compound	space group	method	ε_2 at 3 eV excluding the intraband (Drude) term	ε_2 at 5 eV excluding the intraband (Drude) term
monoclinic ZrTaS4	No. 12	r²SCAN+rVV10	5.6	5.4